First-principles data

MoSeTe in R3m by DFT (LDA) (remark: doubtful: it includes the strain energy of another functional's geometry) => formation energy -0.49 eV per atom
TiO2(B) in C2/m, (110) surface, 10.6 Å film by DFT (r2SCAN) => surface energy 0.78 J/m² [measured: TiO2 (rutile, P42/mnm): mean surface energy 2.2 J/m² (calorimetry)]